Relaxed structures from a DFT study of CH3 adsorbed on Si-terminated NiSi2(111) precovered with 15.6 Ni per nm²

They can include metastable forms and reference structures, such as a clean host or a free molecule. Learned potentials proposed many of the starting structures, and made any amorphous part.

A slab (CH3Ni54Si72), relaxed in rev-vdW-DF2 with the first 54 atoms held:
130
Lattice="11.5344 0 0 -5.7672 9.9891 0 0 0 27.5" pbc="T T F"
Si 0 2.22 6
Si 3.845 2.22 6
Si 7.69 2.22 6
Si -1.922 5.55 6
Si 1.922 5.55 6
Si 5.767 5.55 6
Si -3.845 8.879 6
Si 0 8.879 6
Si 3.845 8.879 6
Ni 1.922 1.11 6.785
Ni 5.767 1.11 6.785
Ni 9.612 1.11 6.785
Ni 0 4.44 6.785
Ni 3.845 4.44 6.785
Ni 7.69 4.44 6.785
Ni -1.922 7.769 6.785
Ni 1.922 7.769 6.785
Ni 5.767 7.769 6.785
Si 0 0 7.57
Si 3.845 0 7.57
Si 7.69 0 7.57
Si -1.922 3.33 7.57
Si 1.922 3.33 7.57
Si 5.767 3.33 7.57
Si -3.845 6.659 7.57
Si 0 6.659 7.57
Si 3.845 6.659 7.57
Si 1.922 1.11 9.139
Si 5.767 1.11 9.139
Si 9.612 1.11 9.139
Si 0 4.44 9.139
Si 3.845 4.44 9.139
Si 7.69 4.44 9.139
Si -1.922 7.769 9.139
Si 1.922 7.769 9.139
Si 5.767 7.769 9.139
Ni 0 0 9.924
Ni 3.845 0 9.924
Ni 7.69 0 9.924
Ni -1.922 3.33 9.924
Ni 1.922 3.33 9.924
Ni 5.767 3.33 9.924
Ni -3.845 6.659 9.924
Ni 0 6.659 9.924
Ni 3.845 6.659 9.924
Si 0 2.22 10.709
Si 3.845 2.22 10.709
Si 7.69 2.22 10.709
Si -1.922 5.55 10.709
Si 1.922 5.55 10.709
Si 5.767 5.55 10.709
Si -3.845 8.879 10.709
Si 0 8.879 10.709
Si 3.845 8.879 10.709
Si 0.012 -0.001 12.292
Si -1.91 3.323 12.278
Si 1.933 3.322 12.29
Si 5.783 3.32 12.292
Si -3.827 6.649 12.292
Si 0.011 6.651 12.289
Si 3.858 6.652 12.282
Si -1.91 9.981 12.282
Si 1.934 9.986 12.291
Ni 0.003 2.226 13.046
Ni 3.858 2.2 13.038
Ni 7.714 2.22 13.045
Ni -1.904 5.529 13.045
Ni 1.941 5.547 13.036
Ni 5.772 5.544 13.036
Ni -3.825 8.877 13.037
Ni 0.003 8.88 13.038
Ni 3.855 8.864 13.036
Si 1.916 1.112 13.927
Si 5.798 1.116 13.929
Si 9.626 1.094 13.929
Si 3.851 4.418 13.918
Si 7.695 4.439 13.929
Si -1.912 7.743 13.924
Si 1.919 7.767 13.917
Si 5.79 7.769 13.915
Si 0.026 4.442 13.96
Si -0.03 2.238 15.407
Si 3.86 2.174 15.386
Si 7.756 2.242 15.416
Si -1.907 5.492 15.406
Si 1.962 5.558 15.386
Si 5.733 5.561 15.383
Si 3.855 8.823 15.382
Si -3.803 8.887 15.389
Si -0.021 8.895 15.386
Ni 9.637 1.03 16.172
Ni 1.891 1.123 16.166
Ni 5.844 1.135 16.168
Ni 3.848 4.379 16.157
Ni 0.065 4.457 16.223
Ni 7.65 4.471 16.172
Ni -1.907 7.706 16.163
Ni 1.889 7.779 16.156
Ni 5.818 7.778 16.156
Ni 3.851 2.158 17.601
Ni -0.08 2.269 17.631
Ni -1.907 5.431 17.632
Ni 1.962 5.561 17.608
Ni 5.725 5.563 17.599
Ni 3.846 8.812 17.599
Ni -3.808 8.888 17.608
Ni -0.036 8.894 17.602
Ni 7.797 2.269 17.653
Si 1.927 3.313 18.044
Si 0 6.651 18.039
Si 1.923 9.984 18.047
Si 0.001 0 18.078
Si 5.776 3.313 18.052
Si 7.7 6.638 18.075
Si 3.841 6.641 18.353
Si -1.916 9.976 18.363
Ni 9.612 1.041 18.718
Ni 1.894 1.119 18.71
Ni 5.805 1.118 18.717
Ni 3.848 4.391 18.718
Ni 7.647 4.452 18.719
Ni -1.919 7.717 18.703
Ni 1.895 7.776 18.723
Ni 5.792 7.772 18.713
Si -1.87 3.342 18.799
Ni 0.093 4.481 18.835
C -1.069 3.79 20.576
H -0.087 4.363 20.66
H -0.881 2.848 21.106
H -1.793 4.411 21.118

A slab (CH3Ni54Si72), relaxed in rev-vdW-DF2 with the first 54 atoms held:
130
Lattice="11.5344 0 0 -5.7672 9.9891 0 0 0 27.5" pbc="T T F"
Si 0 2.22 6
Si 3.845 2.22 6
Si 7.69 2.22 6
Si -1.922 5.55 6
Si 1.922 5.55 6
Si 5.767 5.55 6
Si -3.845 8.879 6
Si 0 8.879 6
Si 3.845 8.879 6
Ni 1.922 1.11 6.785
Ni 5.767 1.11 6.785
Ni 9.612 1.11 6.785
Ni 0 4.44 6.785
Ni 3.845 4.44 6.785
Ni 7.69 4.44 6.785
Ni -1.922 7.769 6.785
Ni 1.922 7.769 6.785
Ni 5.767 7.769 6.785
Si 0 0 7.57
Si 3.845 0 7.57
Si 7.69 0 7.57
Si -1.922 3.33 7.57
Si 1.922 3.33 7.57
Si 5.767 3.33 7.57
Si -3.845 6.659 7.57
Si 0 6.659 7.57
Si 3.845 6.659 7.57
Si 1.922 1.11 9.139
Si 5.767 1.11 9.139
Si 9.612 1.11 9.139
Si 0 4.44 9.139
Si 3.845 4.44 9.139
Si 7.69 4.44 9.139
Si -1.922 7.769 9.139
Si 1.922 7.769 9.139
Si 5.767 7.769 9.139
Ni 0 0 9.924
Ni 3.845 0 9.924
Ni 7.69 0 9.924
Ni -1.922 3.33 9.924
Ni 1.922 3.33 9.924
Ni 5.767 3.33 9.924
Ni -3.845 6.659 9.924
Ni 0 6.659 9.924
Ni 3.845 6.659 9.924
Si 0 2.22 10.709
Si 3.845 2.22 10.709
Si 7.69 2.22 10.709
Si -1.922 5.55 10.709
Si 1.922 5.55 10.709
Si 5.767 5.55 10.709
Si -3.845 8.879 10.709
Si 0 8.879 10.709
Si 3.845 8.879 10.709
Si -1.912 3.324 12.287
Si 1.935 3.321 12.288
Si 5.781 3.324 12.286
Si -3.833 6.651 12.286
Si 0.009 6.651 12.289
Si 3.859 6.651 12.289
Si -5.754 9.983 12.288
Si -1.912 9.983 12.288
Si 1.934 9.986 12.289
Ni 0.012 2.213 13.039
Ni 3.857 2.213 13.039
Ni 7.701 2.219 13.041
Ni -1.916 5.54 13.041
Ni 1.934 5.543 13.038
Ni 5.782 5.541 13.041
Ni -3.833 8.872 13.039
Ni 0.011 8.873 13.039
Ni 3.857 8.873 13.038
Si 1.932 1.104 13.928
Si 5.78 1.107 13.926
Si 9.62 1.107 13.926
Si 0.007 4.434 13.926
Si 3.859 4.433 13.926
Si -1.913 7.759 13.926
Si 1.933 7.763 13.921
Si 5.78 7.76 13.926
Si 7.699 4.434 13.968
Si 0.007 2.216 15.393
Si 3.859 2.212 15.393
Si 7.702 2.217 15.397
Si -1.914 5.54 15.397
Si 1.935 5.545 15.388
Si 5.779 5.543 15.396
Si -3.831 8.871 15.393
Si 0.013 8.871 15.388
Si 3.855 8.871 15.388
Ni 1.935 1.102 16.166
Ni 5.786 1.098 16.166
Ni 9.626 1.097 16.166
Ni 0.018 4.434 16.166
Ni 3.859 4.43 16.166
Ni 7.703 4.432 16.241
Ni -1.903 7.759 16.166
Ni 1.938 7.76 16.164
Ni 5.783 7.762 16.166
Ni 0.012 2.213 17.616
Ni 3.852 2.21 17.615
Ni 7.702 2.227 17.62
Ni -1.922 5.535 17.62
Ni 1.935 5.546 17.607
Ni 5.786 5.539 17.619
Ni -3.832 8.878 17.615
Ni 0.011 8.873 17.608
Ni 3.853 8.87 17.607
Si -1.912 3.324 18.169
Si 1.933 3.322 18.167
Si 5.779 3.324 18.156
Si -3.834 6.652 18.156
Si 0.013 6.654 18.154
Si 3.853 6.654 18.165
Si -5.756 9.983 18.167
Si -1.911 9.982 18.182
Si 1.933 9.981 18.154
Ni 1.932 1.104 18.742
Ni 5.781 1.104 18.718
Ni 9.619 1.101 18.72
Ni 0.011 4.438 18.72
Ni 3.854 4.436 18.718
Ni -1.911 7.76 18.719
Ni 1.931 7.764 18.735
Ni 5.776 7.763 18.718
Ni 7.698 4.435 18.858
C 7.697 4.434 20.811
H 6.805 4.978 21.148
H 7.671 3.391 21.15
H 8.612 4.935 21.151

A slab (CH3Ni54Si72), relaxed in rev-vdW-DF2 with the first 54 atoms held:
130
Lattice="11.5344 0 0 -5.7672 9.9891 0 0 0 27.5" pbc="T T F"
Si 0 2.22 6
Si 3.845 2.22 6
Si 7.69 2.22 6
Si -1.922 5.55 6
Si 1.922 5.55 6
Si 5.767 5.55 6
Si -3.845 8.879 6
Si 0 8.879 6
Si 3.845 8.879 6
Ni 1.922 1.11 6.785
Ni 5.767 1.11 6.785
Ni 9.612 1.11 6.785
Ni 0 4.44 6.785
Ni 3.845 4.44 6.785
Ni 7.69 4.44 6.785
Ni -1.922 7.769 6.785
Ni 1.922 7.769 6.785
Ni 5.767 7.769 6.785
Si 0 0 7.57
Si 3.845 0 7.57
Si 7.69 0 7.57
Si -1.922 3.33 7.57
Si 1.922 3.33 7.57
Si 5.767 3.33 7.57
Si -3.845 6.659 7.57
Si 0 6.659 7.57
Si 3.845 6.659 7.57
Si 1.922 1.11 9.139
Si 5.767 1.11 9.139
Si 9.612 1.11 9.139
Si 0 4.44 9.139
Si 3.845 4.44 9.139
Si 7.69 4.44 9.139
Si -1.922 7.769 9.139
Si 1.922 7.769 9.139
Si 5.767 7.769 9.139
Ni 0 0 9.924
Ni 3.845 0 9.924
Ni 7.69 0 9.924
Ni -1.922 3.33 9.924
Ni 1.922 3.33 9.924
Ni 5.767 3.33 9.924
Ni -3.845 6.659 9.924
Ni 0 6.659 9.924
Ni 3.845 6.659 9.924
Si 0 2.22 10.709
Si 3.845 2.22 10.709
Si 7.69 2.22 10.709
Si -1.922 5.55 10.709
Si 1.922 5.55 10.709
Si 5.767 5.55 10.709
Si -3.845 8.879 10.709
Si 0 8.879 10.709
Si 3.845 8.879 10.709
Si -1.908 3.321 12.289
Si 1.934 3.321 12.286
Si 5.776 3.321 12.289
Si -3.833 6.656 12.289
Si 0.014 6.653 12.288
Si 3.856 6.653 12.288
Si -5.754 9.983 12.286
Si -1.912 9.983 12.286
Si 1.935 9.981 12.288
Ni 0.015 2.211 13.041
Ni 3.852 2.21 13.041
Ni 7.702 2.213 13.038
Ni -1.91 5.543 13.038
Ni 1.935 5.543 13.039
Ni 5.778 5.543 13.039
Ni -3.833 8.879 13.041
Ni 0.012 8.872 13.039
Ni 3.857 8.872 13.039
Si 5.775 1.104 13.926
Si 9.626 1.103 13.926
Si 0.013 4.431 13.926
Si 3.854 4.43 13.926
Si 7.7 4.434 13.921
Si -1.914 7.766 13.926
Si 1.933 7.764 13.928
Si 5.781 7.766 13.926
Si 1.932 1.104 13.967
Si 0.012 2.213 15.396
Si 3.854 2.21 15.396
Si 7.703 2.215 15.388
Si -1.911 5.54 15.388
Si 1.937 5.541 15.393
Si 5.781 5.542 15.388
Si -3.832 8.876 15.396
Si 0.007 8.875 15.393
Si 3.859 8.871 15.393
Ni 1.936 1.102 16.241
Ni 5.786 1.104 16.166
Ni 9.627 1.099 16.165
Ni 0.017 4.432 16.165
Ni 3.865 4.429 16.166
Ni 7.705 4.431 16.163
Ni -1.907 7.756 16.166
Ni 1.935 7.762 16.166
Ni 5.787 7.758 16.166
Ni 0.019 2.209 17.619
Ni 3.846 2.205 17.62
Ni 7.703 2.217 17.606
Ni -1.913 5.54 17.606
Ni 1.936 5.548 17.614
Ni 5.779 5.543 17.607
Ni -3.831 8.886 17.619
Ni 0.013 8.872 17.615
Ni 3.853 8.868 17.614
Si -1.913 3.325 18.167
Si 1.934 3.322 18.155
Si 5.78 3.324 18.153
Si -3.833 6.651 18.153
Si 0.012 6.653 18.166
Si 3.857 6.652 18.183
Si -5.755 9.983 18.155
Si -1.912 9.983 18.17
Si 1.934 9.982 18.166
Ni 5.779 1.108 18.719
Ni 9.622 1.105 18.718
Ni 0.009 4.433 18.718
Ni 3.857 4.43 18.718
Ni 7.698 4.435 18.734
Ni -1.915 7.76 18.719
Ni 1.932 7.764 18.741
Ni 5.782 7.764 18.718
Ni 1.931 1.105 18.858
C 1.929 1.106 20.81
H 1.021 1.622 21.147
H 1.935 0.062 21.15
H 2.829 1.633 21.151

A slab (CH3Ni54Si72), relaxed in rev-vdW-DF2 with the first 54 atoms held:
130
Lattice="11.5344 0 0 -5.7672 9.9891 0 0 0 27.5" pbc="T T F"
Si 0 2.22 6
Si 3.845 2.22 6
Si 7.69 2.22 6
Si -1.922 5.55 6
Si 1.922 5.55 6
Si 5.767 5.55 6
Si -3.845 8.879 6
Si 0 8.879 6
Si 3.845 8.879 6
Ni 1.922 1.11 6.785
Ni 5.767 1.11 6.785
Ni 9.612 1.11 6.785
Ni 0 4.44 6.785
Ni 3.845 4.44 6.785
Ni 7.69 4.44 6.785
Ni -1.922 7.769 6.785
Ni 1.922 7.769 6.785
Ni 5.767 7.769 6.785
Si 0 0 7.57
Si 3.845 0 7.57
Si 7.69 0 7.57
Si -1.922 3.33 7.57
Si 1.922 3.33 7.57
Si 5.767 3.33 7.57
Si -3.845 6.659 7.57
Si 0 6.659 7.57
Si 3.845 6.659 7.57
Si 1.922 1.11 9.139
Si 5.767 1.11 9.139
Si 9.612 1.11 9.139
Si 0 4.44 9.139
Si 3.845 4.44 9.139
Si 7.69 4.44 9.139
Si -1.922 7.769 9.139
Si 1.922 7.769 9.139
Si 5.767 7.769 9.139
Ni 0 0 9.924
Ni 3.845 0 9.924
Ni 7.69 0 9.924
Ni -1.922 3.33 9.924
Ni 1.922 3.33 9.924
Ni 5.767 3.33 9.924
Ni -3.845 6.659 9.924
Ni 0 6.659 9.924
Ni 3.845 6.659 9.924
Si 0 2.22 10.709
Si 3.845 2.22 10.709
Si 7.69 2.22 10.709
Si -1.922 5.55 10.709
Si 1.922 5.55 10.709
Si 5.767 5.55 10.709
Si -3.845 8.879 10.709
Si 0 8.879 10.709
Si 3.845 8.879 10.709
Si -1.909 3.322 12.279
Si 1.94 3.321 12.292
Si 5.776 3.321 12.291
Si -3.833 6.656 12.291
Si 0.014 6.657 12.292
Si 3.858 6.652 12.28
Si -5.751 9.978 12.292
Si -1.91 9.982 12.277
Si 1.932 9.978 12.292
Ni 0.005 2.217 13.034
Ni 3.858 2.197 13.048
Ni 7.711 2.218 13.033
Ni -1.91 5.532 13.033
Ni 5.766 5.55 13.038
Ni 1.949 5.551 13.037
Ni -3.818 8.879 13.048
Ni -0.002 8.88 13.049
Ni 3.857 8.856 13.037
Si 1.923 1.109 13.933
Si 5.791 1.11 13.934
Si 9.624 1.082 13.912
Si 0.03 4.444 13.912
Si 3.856 4.409 13.929
Si 7.683 4.443 13.912
Si -1.911 7.748 13.934
Si 1.913 7.775 13.931
Si 5.799 7.774 13.929
Si 3.86 2.146 15.415
Si -0.038 2.242 15.377
Si 7.753 2.241 15.375
Si -1.909 5.484 15.375
Si 1.983 5.568 15.389
Si 5.732 5.569 15.39
Si 3.859 8.818 15.389
Si -3.773 8.903 15.415
Si -0.045 8.905 15.417
Ni 9.627 1.038 16.149
Ni 0.07 4.462 16.149
Ni 7.651 4.462 16.15
Ni 1.871 1.14 16.179
Ni 5.853 1.14 16.18
Ni 3.862 4.349 16.17
Ni -1.906 7.68 16.18
Ni 1.871 7.799 16.172
Ni 5.854 7.8 16.17
Ni -0.049 2.248 17.589
Ni 7.765 2.252 17.588
Ni -1.912 5.468 17.588
Ni 1.988 5.575 17.607
Ni 5.728 5.572 17.607
Ni 3.856 8.81 17.607
Ni 3.856 2.067 17.653
Ni -3.707 8.946 17.653
Ni -0.111 8.943 17.654
Si 1.944 3.32 18.03
Si 5.769 3.322 18.028
Si -3.837 6.661 18.027
Si 0.016 6.663 18.031
Si -5.748 9.975 18.03
Si 1.927 9.973 18.03
Si -1.908 3.321 18.404
Si 3.86 6.65 18.425
Ni 1.853 1.15 18.727
Ni 9.622 1.062 18.708
Ni 5.864 1.155 18.725
Ni 3.856 4.383 18.716
Ni 0.047 4.455 18.708
Ni 7.668 4.452 18.714
Ni -1.913 7.663 18.725
Ni 1.894 7.786 18.723
Ni 5.821 7.788 18.716
Si -1.904 9.979 18.938
C -1.887 9.969 20.881
H 3.009 0.524 21.281
H 4.793 0.462 21.267
H -1.919 8.937 21.268

A slab (CH3Ni54Si72), relaxed in rev-vdW-DF2 with the first 54 atoms held:
130
Lattice="11.5344 0 0 -5.7672 9.9891 0 0 0 27.5" pbc="T T F"
Si 0 2.22 6
Si 3.845 2.22 6
Si 7.69 2.22 6
Si -1.922 5.55 6
Si 1.922 5.55 6
Si 5.767 5.55 6
Si -3.845 8.879 6
Si 0 8.879 6
Si 3.845 8.879 6
Ni 1.922 1.11 6.785
Ni 5.767 1.11 6.785
Ni 9.612 1.11 6.785
Ni 0 4.44 6.785
Ni 3.845 4.44 6.785
Ni 7.69 4.44 6.785
Ni -1.922 7.769 6.785
Ni 1.922 7.769 6.785
Ni 5.767 7.769 6.785
Si 0 0 7.57
Si 3.845 0 7.57
Si 7.69 0 7.57
Si -1.922 3.33 7.57
Si 1.922 3.33 7.57
Si 5.767 3.33 7.57
Si -3.845 6.659 7.57
Si 0 6.659 7.57
Si 3.845 6.659 7.57
Si 1.922 1.11 9.139
Si 5.767 1.11 9.139
Si 9.612 1.11 9.139
Si 0 4.44 9.139
Si 3.845 4.44 9.139
Si 7.69 4.44 9.139
Si -1.922 7.769 9.139
Si 1.922 7.769 9.139
Si 5.767 7.769 9.139
Ni 0 0 9.924
Ni 3.845 0 9.924
Ni 7.69 0 9.924
Ni -1.922 3.33 9.924
Ni 1.922 3.33 9.924
Ni 5.767 3.33 9.924
Ni -3.845 6.659 9.924
Ni 0 6.659 9.924
Ni 3.845 6.659 9.924
Si 0 2.22 10.709
Si 3.845 2.22 10.709
Si 7.69 2.22 10.709
Si -1.922 5.55 10.709
Si 1.922 5.55 10.709
Si 5.767 5.55 10.709
Si -3.845 8.879 10.709
Si 0 8.879 10.709
Si 3.845 8.879 10.709
Si -1.911 3.321 12.286
Si 1.931 3.321 12.289
Si 5.782 3.321 12.289
Si -3.831 6.653 12.288
Si 0.011 6.653 12.288
Si 3.856 6.656 12.289
Si -5.757 9.983 12.286
Si -1.91 9.981 12.288
Si 1.936 9.983 12.286
Ni 0.007 2.21 13.041
Ni 3.857 2.213 13.038
Ni 7.705 2.211 13.041
Ni -1.91 5.543 13.039
Ni 1.933 5.543 13.039
Ni 5.779 5.543 13.038
Ni -3.833 8.872 13.039
Ni 0.012 8.872 13.039
Ni 3.857 8.879 13.041
Si 1.93 1.104 13.926
Si 5.781 1.103 13.926
Si 0.009 4.43 13.926
Si 3.855 4.434 13.921
Si 7.702 4.431 13.926
Si -1.912 7.763 13.928
Si 1.936 7.766 13.926
Si 5.776 7.766 13.926
Si 9.622 1.104 13.968
Si 0.009 2.21 15.396
Si 3.858 2.215 15.387
Si 7.702 2.213 15.396
Si -1.908 5.541 15.393
Si 1.935 5.542 15.388
Si 5.778 5.54 15.387
Si -3.838 8.875 15.393
Si 0.014 8.871 15.393
Si 3.857 8.876 15.396
Ni 1.941 1.104 16.166
Ni 5.782 1.099 16.165
Ni 9.625 1.102 16.241
Ni 0.02 4.429 16.166
Ni 3.86 4.431 16.163
Ni 7.706 4.432 16.165
Ni -1.91 7.762 16.166
Ni 1.942 7.758 16.166
Ni 5.782 7.756 16.166
Ni 0 2.205 17.62
Ni 3.857 2.217 17.606
Ni 7.708 2.209 17.619
Ni -1.91 5.548 17.614
Ni 1.933 5.543 17.607
Ni 5.776 5.54 17.606
Ni -3.833 8.872 17.615
Ni 0.007 8.869 17.614
Ni 3.858 8.886 17.62
Si -1.911 3.322 18.156
Si 1.935 3.324 18.152
Si 5.776 3.325 18.166
Si -3.833 6.653 18.165
Si 0.012 6.652 18.183
Si 3.856 6.651 18.153
Si -5.757 9.983 18.17
Si -1.912 9.982 18.166
Si 1.935 9.983 18.155
Ni 1.934 1.108 18.72
Ni 5.777 1.105 18.718
Ni 0.012 4.43 18.718
Ni 3.853 4.435 18.734
Ni 7.698 4.433 18.718
Ni -1.913 7.764 18.741
Ni 1.936 7.764 18.718
Ni 5.774 7.76 18.719
Ni 9.62 1.105 18.858
C 9.615 1.103 20.811
H 9.625 0.059 21.15
H 8.705 1.615 21.147
H 10.513 1.634 21.152
